Computed values

LAK on r2SCAN geometries run on amorphous InGaZnO4 (cooled at 270 K/ps), Zn atom (neighbours O at 1.82, 1.90 and 2.18 Å; nearest metal Ga at 2.75 Å; 1.68 Å from the defect) at an O vacancy (charge +1; the missing O was bonded to 1 In, 1 Ga and 1 Zn; nearest metals Zn at 1.7 Å, Ga at 2.1 Å, In at 2.5 Å, Ga at 3.2 Å and Ga at 3.5 Å) (remark: not checked against measurements; a learned potential made the glass; the isotropic part lacks core polarization; this form is never the stable one in HSE06) finished: isotropic value of the ⁶⁷Zn hyperfine A tensor = 103 MHz, smallest-magnitude principal component of the zinc-67 hyperfine interaction = 90.0 MHz, principal ⁶⁷Zn hyperfine coupling constant of intermediate magnitude = 97.0 MHz, ⁶⁷Zn HFC tensor principal value of greatest magnitude = 122 MHz
HSE06 on r2SCAN geometries run on a-In-Zn-O (cation ratio In:Zn = 1:5), metal with the most spin at interstitial H (charge 0; with a neutral H atom or a hole on O) (remark: a learned potential made the glass; the isotropic part lacks core polarization; such forms are almost never the stable ones; some sites aren't minima in HSE06; some sites ionize in HSE06) finished: isotropic ⁶⁷Zn hyperfine coupling (mean over 10 sites where that is Zn) = -39.0 MHz, isotropic ⁶⁷Zn hyperfine coupling (lowest of 10 sites where that is Zn) = -58.0 MHz, isotropic ⁶⁷Zn hyperfine coupling (highest of 10 sites where that is Zn) = 5.0 MHz, scatter (1σ) of the isotropic ⁶⁷Zn hyperfine coupling (over 10 sites where that is Zn) = 22 MHz
DFT (r2SCAN) run on a-InGaZnO (In:Ga:Zn = 1:2:1), Zn atom (neighbours O at 1.89, 1.95 and 1.97 Å; nearest metal Ga at 2.85 Å; 1.75 Å from the defect) at an O vacancy (charge +1; the missing O was bonded to 2 Ga and 1 Zn; nearest metals Zn at 1.8 Å, Ga at 1.8 Å, Ga at 2.9 Å, Ga at 3.2 Å and Ga at 3.2 Å) (remark: not checked against measurements; a learned potential made the glass; the isotropic part lacks core polarization; this form is never the stable one in HSE06) finished: isotropic value of the ⁶⁷Zn hyperfine A tensor = 84.0 MHz, smallest-magnitude principal component of the zinc-67 hyperfine interaction = 75.0 MHz, principal ⁶⁷Zn hyperfine coupling constant of intermediate magnitude = 77.0 MHz, ⁶⁷Zn HFC tensor principal value of greatest magnitude = 101 MHz
HSE06 on r2SCAN geometries run on a-Ga-Zn-O (cation ratio Ga:Zn = 1:5), Zn atom (neighbours O at 1.83, 1.93 and 2.02 Å; nearest metal Zn at 2.80 Å; 3.68 Å from the defect) at an O vacancy holding one H (charge 0; as H on metal; the missing O was bonded to 4 Zn; nearest metals Zn at 1.7 Å, Zn at 2.1 Å, Zn at 2.2 Å, Zn at 2.7 Å and Ga at 3.2 Å) (remark: not checked against measurements; a learned potential made the glass; it may ionize in a larger cell; the isotropic part lacks core polarization; this form is never the stable one in HSE06) finished: isotropic value of the ⁶⁷Zn hyperfine A tensor = 27.2 MHz, smallest-magnitude principal component of the zinc-67 hyperfine interaction = 26.7 MHz, principal ⁶⁷Zn hyperfine coupling constant of intermediate magnitude = 26.7 MHz, ⁶⁷Zn HFC tensor principal value of greatest magnitude = 28.3 MHz
LAK on r2SCAN geometries run on amorphous In-Zn oxide (In:Zn = 1:3), Zn atom (neighbours O at 1.94, 1.94 and 1.98 Å; nearest metal Zn at 2.93 Å; 1.85 Å from the defect) with the most spin in its sphere at an O vacancy (charge +1; the missing O was bonded to 1 In and 3 Zn; nearest metals Zn at 1.9 Å, Zn at 2.0 Å, Zn at 2.4 Å, In at 2.6 Å and Zn at 3.1 Å) (remark: not checked against measurements; a learned potential made the glass; it may ionize in a larger cell; the isotropic part lacks core polarization; this form is never the stable one in HSE06) finished: isotropic value of the ⁶⁷Zn hyperfine A tensor = 158 MHz, smallest-magnitude principal component of the zinc-67 hyperfine interaction = 150 MHz, principal ⁶⁷Zn hyperfine coupling constant of intermediate magnitude = 153 MHz, ⁶⁷Zn HFC tensor principal value of greatest magnitude = 172 MHz
HSE06 on r2SCAN geometries run on a-InGaZnO (In:Ga:Zn = 2:1:3), Zn atom (neighbours O at 1.88, 1.93 and 1.99 Å; H at 1.61 Å; nearest metal In at 2.94 Å; 1.61 Å from the defect) at interstitial H (charge 0; as H on metal; nearest metals Zn at 1.6 Å, Zn at 1.7 Å, Zn at 1.9 Å, Zn at 3.2 Å and Zn at 3.2 Å) (remark: a learned potential made the glass; the structure isn't a minimum in HSE06; the isotropic part lacks core polarization; this form is never the stable one in HSE06) finished: isotropic value of the ⁶⁷Zn hyperfine A tensor = 24.2 MHz, smallest-magnitude principal component of the zinc-67 hyperfine interaction = 12.1 MHz, principal ⁶⁷Zn hyperfine coupling constant of intermediate magnitude = 15.4 MHz, ⁶⁷Zn HFC tensor principal value of greatest magnitude = 45.3 MHz
HSE06 on r2SCAN geometries run on a-InGaZnO (In:Ga:Zn = 1:1:2), Zn atom (neighbours O at 1.93, 1.98, 2.09 and 2.25 Å; nearest metal Zn at 2.87 Å; 1.9 Å from the defect) at an O vacancy (charge +1; the missing O was bonded to 1 In and 2 Zn; nearest metals Zn at 1.9 Å, In at 2.0 Å, Zn at 2.4 Å, Zn at 2.8 Å and In at 3.4 Å) (remark: not checked against measurements; a learned potential made the glass; the isotropic part lacks core polarization; this form is never the stable one in HSE06) finished: isotropic value of the ⁶⁷Zn hyperfine A tensor = 62.9 MHz, smallest-magnitude principal component of the zinc-67 hyperfine interaction = 55.8 MHz, principal ⁶⁷Zn hyperfine coupling constant of intermediate magnitude = 59.8 MHz, ⁶⁷Zn HFC tensor principal value of greatest magnitude = 73.1 MHz
DFT (r2SCAN) run on a-Ga-Zn-O (cation ratio Ga:Zn = 1:2), Zn atom (neighbours O at 1.95, 2.02, 2.03 and 2.06 Å; nearest metal Zn at 3.02 Å; 4.21 Å from the defect) at an O vacancy (charge +1; the missing O was bonded to 1 Ga and 2 Zn; nearest metals Ga at 1.8 Å, Zn at 2.1 Å, Zn at 2.3 Å, Zn at 3.2 Å and Ga at 3.4 Å) (remark: not checked against measurements; a learned potential made the glass; it may ionize in a larger cell; the isotropic part lacks core polarization; this form is never the stable one in HSE06) finished: isotropic value of the ⁶⁷Zn hyperfine A tensor = 38.4 MHz, smallest-magnitude principal component of the zinc-67 hyperfine interaction = 37.5 MHz, principal ⁶⁷Zn hyperfine coupling constant of intermediate magnitude = 37.9 MHz, ⁶⁷Zn HFC tensor principal value of greatest magnitude = 39.7 MHz